DFT results

We ran r²SCAN on an In atom (bonded to 6 O at 2.02 to 2.60 Å) in amorphous oxide with a metal composition of In:Ga:Zn = 3:2:1 (defect-free, quenched sample 8) (remark: such values missed their lab check, which had only other elements; a learned potential made the glass) and found that its ¹¹⁵In C_Q is 314 MHz and its asymmetry parameter of the nuclear quadrupole interaction is 0.78.
We ran LAK on r2SCAN geometries on an In atom (bonded to 6 O; 3.14 Å from the defect) at interstitial H (charge -1; as H on metal; nearest metals In at 1.8 Å, In at 1.9 Å, Ga at 2.8 Å, In at 3.1 Å and In at 3.4 Å) in amorphous indium gallium oxide with an atomic In:Ga ratio of 3:1 (remark: such values missed their lab check, which had only other elements; a learned potential made the glass; usually not the lowest form at this charge) and found that its ¹¹⁵In C_Q is -120 MHz.
When an In atom (bonded to 5 O; 3.51 Å from the defect) at interstitial H (charge -1; as H on metal; nearest metals In at 1.9 Å, In at 2.0 Å, Zn at 2.7 Å, In at 2.9 Å and In at 3.5 Å) in amorphous indium zinc oxide with an atomic In:Zn ratio of 5:1 is calculated with HSE06 on r2SCAN geometries (remark: such values missed their lab check, which had only other elements; a learned potential made the glass; usually not the lowest form at this charge; includes a lasting rearrangement of the glass; the sign means little, as η is near 1), the ¹¹⁵In C_Q is -102 MHz.
When an In atom (bonded to 5 O; to 6 O without the defect; 2.48 Å from the defect) at an O vacancy (charge 0; the missing O was bonded to 3 In; nearest metals In at 1.7 Å, In at 2.3 Å, In at 2.5 Å, In at 3.0 Å and In at 3.2 Å) in amorphous indium zinc oxide with an atomic In:Zn ratio of 2:1 is calculated with LAK on r2SCAN geometries (remark: such values missed their lab check, which had only other elements; a learned potential made the glass; the structure isn't a minimum in HSE06), the ¹¹⁵In C_Q is -300 MHz.